Within DFT-r2SCAN, an interstitial carbon impurity at the 31° asymmetrical (-5 -3 4)/(-3 2 1) boundary in CuAl2 (θ phase) (MLIP stability rank 2/95 (rank 1 most stable), solute coverage 0.91 atoms/nm²) is found to have a minimum C-Al distance of 2.00 angstrom and a Voronoi atomic volume at the carbon solute of 10.1 Å^3.
The reaction Si-CH3 + H2S → Si-SH + CH4 of one molecule with one Si-CH3 bond in low-k organosilicate glass (SiCOH) with a 2:3 CH3:Si ratio (Si27C18O45H54 supercell) (single site chosen for a low-energy product: bond length 1.84 Å, Si under attack with 3 O and 1 C neighbors, departing C with 3 H and 1 Si neighbors and angles to the bond of 110°, 111° and 111°) was studied in PBE0-D3(BJ) on r²SCAN+rVV10 geometries (remark: the glass is a bond-switching model), where its computed Γ-point band gap of the cell before the molecule is introduced equals 7.88 eV, its computed cell bandgap at the Γ point with the molecule adjacent, prior to reaction equals 6.90 eV, its computed E_LUMO − E_HOMO at Γ for the TS cell equals 6.01 eV and its computed band gap Eg of the simulation cell (Γ point, product) equals 6.98 eV.
Within DFT-r2SCAN, wurtzite AlN with Zn on 4.17% of the cation sites and Sn on 4.17% of the cation sites (stress-free, one quasi-random Al44Zn2Sn2N48 cell, single domain) (remark: not checked against measurements) is found to have a 33 component of the piezoelectric stress tensor e of 1.44 C m⁻², a 31 component of the piezoelectric stress tensor e of -0.58 C m⁻², a 15 component of the piezoelectric stress tensor e of -0.32 C m⁻² and an effective piezoelectric stress coefficient e31,f of a clamped film of -0.98 C m⁻².
the gas-phase reaction HfI4 + Si(NH2)(OSiH3)3 → Hf(NHSi(OSiH3)3)I3 + HI (second reactant: a molecular model of an amino group on oxide; surface modeled: silicon oxynitride) was studied in ωB97X-D3(BJ), where its first reactant's reacting Hf–I bond length equals 2.64 angstrom, its Mayer's bond order for the reacting hafnium-iodine bond in the first-listed reactant equals 1.26, its Hirshfeld charge q_Hf in reactant 1 equals 0.39 e, its separation between the H and N atoms of the second reactant's reacting bond equals 1.01 angstrom and its second-reactant Mayer bond order for the H–N bond that undergoes reaction equals 0.93.
Within transition-state theory on rev-vdW-DF2//r²SCAN+rVV10, the reaction Hf(OtBu)4 → Hf(OtBu)3* + OtBu* (Hf(OtBu)4 = tetrakis(tert-butoxo)hafnium) on clean C54-TiSi2(001) (10 Pa gas pressure, 1.57 nm² cell) (remark: this method missed its lab check on sticking probabilities; the product can fall back, so it assumes a further step that takes 1 s; the saddle may be that of another motion; the slab has a lower form) is found to have a common logarithm of the net per-site reaction rate in s⁻¹ at 150 °C, competition from other reactions ignored of 2.1, a common logarithm of the net per-site reaction rate in s⁻¹ at 250 °C, competition from other reactions ignored of 2.1, a common logarithm of the net per-site reaction rate in s⁻¹ at 350 °C, competition from other reactions ignored of 2.1 and a common logarithm of the net per-site reaction rate in s⁻¹ at 450 °C, competition from other reactions ignored of 2.1.
Within DFT-PBEsol, wurtzite GaN with Nd on 16.7% of the cation sites (stress-free, one quasi-random Ga40Nd8N48 cell) (remark: not checked against measurements) is found to have an electromechanical coupling coefficient k_t² of 3.3 %.
gaseous GaMe(hfac)⁻ (triplet, anion of: (hexafluoroacetylacetonato)(methyl)gallium) was studied in ωB97X-D3(BJ) (remark: a ground state's spin is unsure), where its zero-point vibrational energy equals 2.737 eV.
Within ωB97M-V//r²SCAN+rVV10, adsorbed Mo(CO)6 on hydroxylated anatase-TiO2(001), 4.7 terminal OH/nm² (adsorbed without dissociation, 0.78/nm²) (remark: not checked against measurements; the real surface's reconstruction is left out) is found to have an energy of adsorption, negative when adsorption is favorable of -0.61 eV.
Within PBEsol ΔSCF on r²SCAN+rVV10 geometries, a C atom (bonded to 3 H and Si; one of 3 alike) of intact adsorbed SiMe3(NMe2) on hydroxylated monoclinic ZrO2(-111), with 4.5 bridging OH per nm² (coverage 0.75 per nm²) (remark: its lab check passed, but had no case like this; a bond of the surface opens) is found to have a C 1s core-level binding energy (CLBE, from the surface's pre-adsorption vacuum level, aligned to one measured peak) of 289.20 eV.
Within DFT-r2SCAN, the 16 O atoms (those within 4 Å of the defect) at an O vacancy holding two H (charge 0; as two H on metals; the missing O was bonded to 3 In and 1 Ga; nearest metals Ga at 1.9 Å, In at 2.3 Å, In at 2.3 Å, In at 2.4 Å and In at 3.5 Å) in amorphous phase of In-Ga-Zn-O with 5:1:3 cation stoichiometry (remark: not checked against measurements; a learned potential made the glass) is found to have an average initial-state O 1s BE shift vs. the same atoms in the defect-free cell of 0.11 eV.
Within transition-state theory on rev-vdW-DF2//r²SCAN+rVV10, the reaction [C4H8O3P]H* + RuO4 → [C4H8O3P]ORuO2(OH)* at a full inhibitor layer of butylphosphonic acid (bound by BuPO3H2 → PC4H10O3* + ½ H2; 5.7 per nm²) on Ru (0001), bare (10 Pa gas pressure, 1.57 nm² cell) (remark: not checked against measurements; each molecule is taken to wait as the bound ion; the adsorbed precursor is ionized, so this holds only at about one per cell; the reference layer relaxed to a lower form; with estimated vibrations) is found to have a common logarithm of the net per-site reaction rate in s⁻¹ at 150 °C, competition from other reactions ignored of -5.2, a common logarithm of the net per-site reaction rate in s⁻¹ at 250 °C, competition from other reactions ignored of -4.1 and a common logarithm of the net per-site reaction rate in s⁻¹ at 350 °C, competition from other reactions ignored of -3.5.
Within ωB97X-D3(BJ), gaseous GeHMeCl2⁻ (doublet, anion of: dichloro(methyl)germane) is found to have an angle between the Ge–Cl and Ge–H bonds of 96 °.
Within DFT-r2SCAN, manganese at a Σ = 27 (115)[1-10] symmetrical tilt boundary in an fcc copper bicrystal (substitutional at a Cu site 0.3 Å from the GB plane, one solute per 1.00 nm²) (remark: this method missed its lab check) is found to have an energy change on moving the solute from a substitutional site in bulk Cu to the segregation site of 0.01 eV.
The ligand transfer F* + SiCl2(CH3)2 → Cl* + SiFCl(CH3)2, which hands Cl to a top In atom (originally bonded to 6 F) on InF3(01-12) surface (A = 1.17 nm² per surface cell) was studied in RPBE//r²SCAN+rVV10 (remark: r2SCAN+rVV10 missed its lab check on barriers), where its activation energy from the adsorbed state equals 0.26 eV, its transition-state energy relative to the separated reactants equals 0.62 eV, its Ea,rev (from the adsorbed products) equals 0.90 eV and its maximum energy climb along the path through desorption, from any state to a later one equals 0.62 eV.
amorphous LaAlO3 with one added Mg atom (net charge +2, Fermi energy at midgap, cell average over ground-state sites) was studied in HSE06 on r²SCAN geometries (remark: not checked against measurements; a learned potential made the glass), where its solution energy referenced to the isolated Mg atom equals -4.47 eV.
Within DFT-r2SCAN, a suspended (110)-oriented film, 0.68 nm in thickness, of MoSi2 (molybdenum silicide) [No. 139] (slab of 3 atomic layers, ordered O adlayer (5.6 atoms/nm²) on the top surface) (remark: this method missed its lab check on elements' work functions) is found to have a WF (avg. of top and bottom faces) of 4.40 eV.
An In atom (bonded to 6 O at 2.06 to 2.53 Å) in amorphous phase of In-Ga-Zn-O with 2:1:1 cation stoichiometry (non-defective cell, melt-quench realization 6) was studied in DFT-r2SCAN (remark: such values missed their lab check, which had only other elements; a learned potential made the glass), where its indium-115 quadrupolar coupling C_Q equals -274 MHz and its asymmetry ηQ of the quadrupole coupling tensor equals 0.51.
An O atom (neighbours Zn at 1.90 Å (which has 3 O), Zn at 1.93 Å (3 O), Zn at 1.99 Å (4 O), Zn at 2.08 Å (4 O); H at 2.29 Å; 1.85 Å from the defect) at an O vacancy holding one H (charge 0; as H on metal; the missing O was bonded to 1 Ga and 3 Zn; nearest metals Zn at 1.6 Å, Zn at 1.7 Å, Zn at 1.8 Å, Zn at 3.5 Å and Zn at 3.5 Å) in amorphous phase of In-Ga-Zn-O with 1:3:6 cation stoichiometry was studied in HSE06 on r²SCAN geometries (remark: a learned potential made the glass; this form is never the stable one in HSE06), where its s-projected atomic spin population (PAW sphere) equals 0.006 electrons and its p component of the local spin magnetization in the PAW sphere equals 0.101 electrons.
the gas-phase ligand exchange SiCl4 + SiH2I2 → SiCl3I + SiH2ClI was studied in r²SCAN-D4//ωB97X-D3(BJ) (remark: not checked against measurements), where its enthalpy of reaction at 298 K equals 7.3 kJ mol⁻¹.
Within ωB97X-D3(BJ), the transition state of the gas-phase oxidative addition IrCp(CO) + H2 → IrH2Cp(CO) (triplet pathway) is found to have a breaking-bond distance r(H–H) of 1.05 angstrom, a H-H Mayer bond order (breaking bond) of 0.42, a Ir-H distance (shorter forming bond) of 1.65 Å, a Ir-H Mayer bond order (shorter forming bond) of 0.56, a Ir-H distance (longer forming bond) of 1.70 Å and a Ir-H Mayer bond order (longer forming bond) of 0.53.
A Zn atom (bonded to 5 O at 1.99 to 2.17 Å) in amorphous In-Ga-Zn oxide (In:Ga:Zn = 2:1:2) (defect-free, quenched sample 3) was studied in LAK on r²SCAN geometries (remark: such values missed their lab check; a learned potential made the glass), where its ⁶⁷Zn quadrupolar coupling constant C_Q equals -10.2 MHz.
Within r²SCAN on HSE06 geometries, a Zr interstitial in diamond cubic Si [No. 227] (charge +2, spin 1, about C3v symmetry, nucleus: Zr with 10 Si at 2.52 to 2.85 Å, part of the defect and with the most spin) (remark: not checked against measurements) is found to have a ⁹¹Zr quadrupole coupling constant CQ of -8.27 MHz.
The reaction O-H* + O-SiH2(NHtBu)* → (O)2SiH2* + tBuNH2 (later ligand exchange; following O-H* + SiH2(NHtBu)2 → O-SiH2(NHtBu)* + tBuNH2; the grafted Si is bonded to one O of the surface) on amorphous InGaZnO4 with an areal OH density of 6.9 groups/nm² (lateral cell area of 1.16 nm²) was studied in HSE06-D3(BJ)//r²SCAN+rVV10 (remark: not checked against measurements; may be largely strain; one patch of a glass that a learned potential made; other bonds change too), where its reaction energy with products at infinite separation equals 1.33 eV and its desorption energy of the gas-phase product equals 0.73 eV.
SiF3N(CH3)2(a) → N(CH3)2(a) + SiF3(a), NiSi(111), Ni/Si termination was studied in r²SCAN+rVV10//rev-vdW-DF2 (remark: the same calculation in rev-vdW-DF2 missed its lab check), where its ETS − EIS, with the adsorbed reactant as initial state equals 0.22 eV and its apparent activation barrier, referenced to the gas-phase reactant equals -0.66 eV.
Within r²SCAN+rVV10, Mo(CO)6 adsorbed on a full inhibitor layer of C6H6 (bound by C6H6 → C6H5* + ½ H2; 2.6 per nm²) on Mo (110), bare (slab cell with a surface area of 1.54 nm²) (remark: not checked against measurements; it binds more strongly between the inhibitors) is found to have a molecular ΔE_ads (negative for binding) of -0.57 eV.
One He atom in amorphous phase of Si4O5N2 (at one cell's limiting aperture, a ring window of 6 Si, 1 N and 5 O atoms, centered 2.13 Å from the closest atom of the undeformed glass, nearest contact He–O 2.27 Å) was studied in rev-vdW-DF2 on r²SCAN+rVV10 geometries (remark: not checked against measurements; a learned potential made the glass), where its percolation barrier for permeation through the glass, measured from the free gas equals 0.41 eV and its migration barrier from the lowest-energy site to the highest saddle point on the most favorable path through the glass equals 0.47 eV.
Within DFT-r2SCAN, a Zn atom (bonded to 4 O at 1.89 to 2.10 Å) (the higher in coupling of 2 such) in amorphous ternary oxide containing gallium and zinc in a mole ratio of 1 to 5 (non-defective cell, melt-quench realization 2) (remark: such values missed their lab check; a learned potential made the glass) is found to have a ⁶⁷Zn quadrupolar coupling constant C_Q of 26.4 MHz and an asymmetry ηQ of the quadrupole coupling tensor of 0.04.
One NH3 molecule in C96H54 model of a-C:H at 36 at% H (at the migration bottleneck of one glass model, centred 1.77 Å from the nearest atom before gas insertion, tightest contact 1.65 Å from guest H to host H) was studied in r²SCAN+rVV10 (remark: not checked against measurements; the glass is a bond-switching model; for the intact gas, which may also react with the glass), where its percolation barrier for permeation through the glass, measured from the free gas equals 1.14 eV, its migration barrier from the lowest-energy site to the highest saddle point on the most favorable path through the glass equals 1.66 eV and its ZPE correction to the activation energy of permeation equals 0.13 eV.
Au replacing In in bixbyite In2O3 (charge state 0, at the In site coordinated by 6 O at 2.13–2.23 Å) was studied in DFT-r2SCAN, where its mean Bader charge per atom for 2 O atoms lying 2.0 Å from the defect center equals -1.10 e, its mean Bader charge per atom for 2 O atoms lying 2.1 Å from the defect center equals -1.13 e, its mean Bader charge per atom for 2 O atoms lying 2.6 Å from the defect center equals -1.25 e, its mean Bader charge per atom for 2 In atoms lying 3.3 Å from the defect center equals 1.92 e, its mean Bader charge per atom for 4 In atoms lying 3.5 Å from the defect center equals 1.94 e and its mean Bader charge per atom for 2 In atoms lying 3.7 Å from the defect center equals 1.94 e.
Within DFT-HSE06, Bi replacing Te in rhombohedral GeTe (remark: this method missed its lab check) is found to have a most positive thermodynamically stable charge state of 0.00 e and a minimum stable charge state of -1 e.
a near-interface Si DB (three O back bonds) in nitrided SiO2 on Si(001) (in the amorphous SiO2, 5.9 Å away from interface 1) was studied in DFT-HSE06 (remark: one site in one model; one charge is only metastable; this method missed its lab check), where its E − Ev of Si for the vertical -1 → 0 transition equals 0.48 eV, its Franck-Condon relaxation energy in charge state 0 after the vertical transition from -1 equals 1.37 eV and its total mass-weighted displacement, 0/-1 equals 2.5 amu^½ Å.
Within HSE06-D3(BJ)//r²SCAN+rVV10, the reaction [CHO2]* + HfCl4 → Cl* + [CHO2]HfCl3 at a full inhibitor layer of HCOOH (bound by HCOOH + NH2* → CHO2* + NH3; 4.3 per nm²), less one molecule per cell, on a-Si3N4 with 4.3 NH2/nm² and 4.3 NH/nm² (slab cell with a surface area of 1.16 nm²) (remark: not checked against measurements; an unconfirmed saddle; its edge-sharing tetrahedra may be unusually reactive; one patch of a glass that a learned potential made; the slab has a lower form) is found to have a transition-state energy relative to the separated reactants of -0.31 eV and an activation barrier from the adsorbed state of 1.23 eV.